DFT results

Within DFT (r2SCAN), hexagonal TbPt2Sn (space group P6_3/mmc, hexagonal) is found to have a modulus of rigidity (G) of 53 GPa and a modulus of elasticity in tension of 142 GPa.

Oxygen dissolved at low concentration in orthorhombic Sc3CoC4 (space group Immm, orthorhombic) was studied in DFT (r2SCAN), where its ΔH_sol(O on C site) equals -2.83 eV, its heat of solution of oxygen on the carbon sublattice at the solubility limit equals 3.40 eV and its volume change per O atom substituting for C equals -1.3 Å^3.

trigonal Al2TiS4(0001) (space group P-3m1, trigonal) was studied in r2SCAN+rVV10, where its vacuum work function equals 3.18 eV.

BiOS (space group I4/mmm) was studied in hybrid DFT (HSE06), where its theoretical energy gap equals 1.09 eV.

Within the study of adsorption in HSE06 (starting from r2SCAN's structures), orthorhombic AgScHfSe4(1 0 1) (space group Imma, orthorhombic) is found to have an adsorption energy E_ads of CO calculated with the HSE06 hybrid functional of -0.62 eV.

Within DFT (r2SCAN), (As2H4)(H2S)6(As4S4)4 (space group P-1) is found to have a r2SCAN high-frequency relative permittivity of 4.53.

Within r2SCAN+U, rhombohedral MnHfO3 (space group R-3, rhombohedral) is found to have a cell volume per atom of 12.2 A^3/atom.

Within DFT (r2SCAN), tetragonal Al8Ge(3 0 1) (space group I4/mmm, tetragonal) is found to have a vacuum work function of 4.14 eV.